{"formula": "hexagonal Ba₃Sr₃Sb₂As₄", "sg": "No. 189", "xc": "r2SCAN+rVV10", "magnitude of e²qQ/h at the Sr site [MHz]": 11.4, "frequency of the uppermost Sr NQR line [MHz]": 1.87, "principal component of the electric field gradient at the antimony site [×10²¹ V/m²]": 45.3, "EFG asymmetry parameter η at the Sb site": 0.00, "magnitude of e²qQ/h at the Sb site [MHz]": 595, "frequency of the uppermost Sb NQR line [MHz]": 178}
{"formula": "anti-ThCr2Si2-type Ce₂BiO₂", "sg": "No. 139", "xc": "r2SCAN", "magnitude of e²qQ/h at the O site [MHz]": 0.239, "frequency of the uppermost O NQR line [MHz]": 0.072}
{"formula": "rhombohedral intermetallic CaRhPd₂Ga₄", "sg": "No. 166", "xc": "r2SCAN", "magnitude of e²qQ/h at the Pd site [MHz]": 17.8, "frequency of the uppermost Pd NQR line [MHz]": 5.34}
{"formula": "LaMgAg2Al2", "sg": "P-3m1", "xc": "r2SCAN", "magnitude of e²qQ/h at the Al site [MHz]": 4.68, "frequency of the uppermost Al NQR line [MHz]": 1.40}
{"formula": "monoclinic rubidium lithium beryllium iodide RbLiBeI₄", "sg": "No. 11", "xc": "r2SCAN+rVV10", "magnitude of e²qQ/h at the Li site [MHz]": 0.082, "frequency of the uppermost Li NQR line [MHz]": 0.042, "principal component of the electric field gradient at the beryllium site [×10²¹ V/m²]": 0.142, "EFG asymmetry parameter η at the Be site": 0.29, "magnitude of e²qQ/h at the Be site [MHz]": 0.182, "frequency of the uppermost Be NQR line [MHz]": 0.092}
{"formula": "Lu2MnSe4", "sg": "Fd-3m", "xc": "r2SCAN+rVV10", "magnitude of e²qQ/h at the Mn site [MHz]": 0.058, "frequency of the uppermost Mn NQR line [MHz]": 0.017, "principal component of the electric field gradient at the selenium site [×10²¹ V/m²]": 7.45, "EFG asymmetry parameter η at the Se site": 0.00}
{"formula": "CsMnICl6", "sg": "C2", "xc": "r2SCAN+U+rVV10", "magnitude of e²qQ/h at the Mn site [MHz]": 21.1, "frequency of the uppermost Mn NQR line [MHz]": 6.32, "principal component of the electric field gradient at the iodine site [×10²¹ V/m²]": -133, "EFG asymmetry parameter η at the I site": 0.97, "magnitude of e²qQ/h at the I site [MHz]": 2213, "frequency of the uppermost I NQR line [MHz]": 588}
{"formula": "tetragonal lanthanum palladium nitride La₂PdN₂", "sg": "No. 139", "xc": "r2SCAN", "magnitude of e²qQ/h at the N site [MHz]": 1.40, "frequency of the uppermost N NQR line [MHz]": 1.05}
{"formula": "La2MnIr3", "sg": "R-3m", "xc": "r2SCAN", "magnitude of e²qQ/h at the Mn site [MHz]": 49.4, "frequency of the uppermost Mn NQR line [MHz]": 14.8}
{"formula": "Sr2NiCu3Sn4", "sg": "P-4m2", "xc": "r2SCAN", "magnitude of e²qQ/h at the Ni site [MHz]": 0.649, "frequency of the uppermost Ni NQR line [MHz]": 0.325}
{"formula": "tetragonal lanthanum ruthenium arsenide LaRu₂As₂", "sg": "No. 139", "xc": "r2SCAN", "magnitude of e²qQ/h at the Ru site [MHz]": 17.4, "frequency of the uppermost Ru NQR line [MHz]": 5.21, "principal component of the electric field gradient at the arsenic site [×10²¹ V/m²]": 4.85, "EFG asymmetry parameter η at the As site": 0.00, "magnitude of e²qQ/h at the As site [MHz]": 36.5, "frequency of the uppermost As NQR line [MHz]": 18.2}
{"formula": "tetragonal barium platinum tin germanide Ba₂Pt₃Sn₄Ge", "sg": "No. 115", "xc": "r2SCAN", "magnitude of e²qQ/h at the Ge site [MHz]": 70.8, "frequency of the uppermost Ge NQR line [MHz]": 11.8}
{"formula": "rhombohedral intermetallic Ti₂Mn₃Co", "sg": "No. 166", "xc": "r2SCAN", "magnitude of e²qQ/h at the Mn site [MHz]": 30.1, "frequency of the uppermost Mn NQR line [MHz]": 9.02, "principal component of the electric field gradient at the cobalt site [×10²¹ V/m²]": -5.59, "EFG asymmetry parameter η at the Co site": 0.00, "magnitude of e²qQ/h at the Co site [MHz]": 56.8, "frequency of the uppermost Co NQR line [MHz]": 12.2}
{"formula": "HfCuGa", "sg": "P63/mmc", "xc": "r2SCAN", "magnitude of e²qQ/h at the Cu site [MHz]": 12.0, "frequency of the uppermost Cu NQR line [MHz]": 6.01, "principal component of the electric field gradient at the gallium site [×10²¹ V/m²]": 8.67, "EFG asymmetry parameter η at the Ga site": 0.00, "magnitude of e²qQ/h at the Ga site [MHz]": 35.9, "frequency of the uppermost Ga NQR line [MHz]": 17.9}
{"formula": "tetragonal intermetallic Ca₂Pt₃CuAl₄", "sg": "No. 115", "xc": "r2SCAN", "magnitude of e²qQ/h at the Cu site [MHz]": 19.6, "frequency of the uppermost Cu NQR line [MHz]": 9.80}
{"formula": "tetragonal intermetallic Hf₂TiZn₅", "sg": "No. 139", "xc": "r2SCAN", "magnitude of e²qQ/h at the Ti site [MHz]": 18.7, "frequency of the uppermost Ti NQR line [MHz]": 4.00}
{"formula": "Mo4Al", "sg": "I4/m", "xc": "r2SCAN", "magnitude of e²qQ/h at the Al site [MHz]": 3.69, "frequency of the uppermost Al NQR line [MHz]": 1.11}
{"formula": "orthorhombic Rb₂ZrSeS₂", "sg": "No. 63", "xc": "r2SCAN+rVV10", "magnitude of e²qQ/h at the Zr site [MHz]": 24.3, "frequency of the uppermost Zr NQR line [MHz]": 7.07, "principal component of the electric field gradient at the selenium site [×10²¹ V/m²]": -3.62, "EFG asymmetry parameter η at the Se site": 0.12, "principal component of the electric field gradient at the sulfur site [×10²¹ V/m²]": -0.27, "EFG asymmetry parameter η at the S site": 0.20}
{"formula": "Rb2K2V2O7", "sg": "C2/m", "xc": "r2SCAN", "magnitude of e²qQ/h at the V site [MHz]": 4.64, "frequency of the uppermost V NQR line [MHz]": 0.987}
{"formula": "ScZn2Ga", "sg": "P4/mmm", "xc": "r2SCAN", "magnitude of e²qQ/h at the Zn site [MHz]": 7.55, "frequency of the uppermost Zn NQR line [MHz]": 2.26, "principal component of the electric field gradient at the gallium site [×10²¹ V/m²]": 7.16, "EFG asymmetry parameter η at the Ga site": 0.00, "magnitude of e²qQ/h at the Ga site [MHz]": 29.6, "frequency of the uppermost Ga NQR line [MHz]": 14.8}
{"formula": "tetragonal intermetallic CaLaAg₂", "sg": "No. 123", "xc": "r2SCAN", "magnitude of e²qQ/h at the La site [MHz]": 34.4, "frequency of the uppermost La NQR line [MHz]": 7.36, "principal component of the electric field gradient at the silver site [×10²¹ V/m²]": -1.62, "EFG asymmetry parameter η at the Ag site": 0.55}
{"formula": "tetragonal calcium lanthanum phosphide CaLa₂P₂", "sg": "No. 127", "xc": "r2SCAN+rVV10", "magnitude of e²qQ/h at the La site [MHz]": 62.7, "frequency of the uppermost La NQR line [MHz]": 13.4, "principal component of the electric field gradient at the phosphorus site [×10²¹ V/m²]": -0.79, "EFG asymmetry parameter η at the P site": 0.08}
{"formula": "tetragonal intermetallic Sc₂CoPd", "sg": "No. 123", "xc": "r2SCAN", "magnitude of e²qQ/h at the Co site [MHz]": 14.7, "frequency of the uppermost Co NQR line [MHz]": 3.16, "principal component of the electric field gradient at the palladium site [×10²¹ V/m²]": 4.19, "EFG asymmetry parameter η at the Pd site": 0.00, "magnitude of e²qQ/h at the Pd site [MHz]": 66.8, "frequency of the uppermost Pd NQR line [MHz]": 20.0}
{"formula": "Ca2Sc4Sb3O2", "sg": "I4/mmm", "xc": "r2SCAN", "magnitude of e²qQ/h at the Sc site [MHz]": 19.6, "frequency of the uppermost Sc NQR line [MHz]": 3.79, "principal component of the electric field gradient at the oxygen site [×10²¹ V/m²]": -0.59, "EFG asymmetry parameter η at the O site": 0.00, "magnitude of e²qQ/h at the O site [MHz]": 0.368, "frequency of the uppermost O NQR line [MHz]": 0.110}